Calculated properties

Ca2BN2(N3) (R-3m) was studied in GGA-PBE, where its ΔH_f equals -0.72 eV/atom.
Within r²SCAN, NaLi2MoF6 (#146) is found to have a ΔH_f of -2.91 eV/atom.
gadolinium diboride (#12) was studied in r²SCAN, where its ΔH_f equals -0.47 eV/atom.
Within r²SCAN, HfIrPd2 (P4/mmm) is found to have a ΔH_f of -0.79 eV/atom.
Tl4BaSnTe4 (#166) was studied in r²SCAN+rVV10, where its ΔH_f equals -0.66 eV/atom.
K2In4O7 (#162) was studied in r²SCAN, where its ΔH_f equals -1.78 eV/atom.
Within HSE, calcium carbonate (#19) is found to have a ΔH_f of -2.34 eV/atom. In experiments on CaCO3 (limestone (calcite), R-3c), the formation enthalpy is -1206.9 kJ/mol (298.15 K).
Within r²SCAN, CeReFeB6 (#47) is found to have a ΔH_f of -0.48 eV/atom.
CsTl2F3 (#164) was studied in HSE, where its ΔH_f equals -2.02 eV/atom.
CaAlOsO5 (#15) was studied in r²SCAN, where its ΔH_f equals -2.41 eV/atom.
CsNa4Au (I4/mcm) was studied in r²SCAN, where its ΔH_f equals -0.12 eV/atom.
Within GGA-PBE, UTa4Si3 (#12) is found to have a ΔH_f of -0.51 eV/atom.
Within r²SCAN+U, Li3FeNbO5 (#1) is found to have a ΔH_f of -2.42 eV/atom.
Mn4NCl5 (#82) was studied in r²SCAN+U, where its ΔH_f equals -1.20 eV/atom.
NiCrO(AsO4) (#15) was studied in HSE, where its ΔH_f equals -1.68 eV/atom.
LiAlGeN2 (#164) was studied in r²SCAN+rVV10, where its ΔH_f equals -0.70 eV/atom.
Within r²SCAN+U+rVV10, NiMnF6 (#148) is found to have a ΔH_f of -2.46 eV/atom.
Within r²SCAN, ordered Ti2W0.5Mo0.5Al (#123) is found to have a ΔH_f of -0.31 eV/atom.
ZnFeInO4 (#74) was studied in r²SCAN+U+rVV10, where its ΔH_f equals -1.75 eV/atom.
Within GGA-PBE, KSnF4 (#123) is found to have a ΔH_f of -2.42 eV/atom.
Within r²SCAN, La2SbAs2 (#129) is found to have a ΔH_f of -1.35 eV/atom.
CrFeB (Ima2) was studied in GGA-PBE, where its ΔH_f equals -0.35 eV/atom.
Within r²SCAN, Fr2PbF4 (#227) is found to have a ΔH_f of -2.59 eV/atom.
Within HSEsol, MgInAlTe4 (#82) is found to have a ΔH_f of -0.65 eV/atom.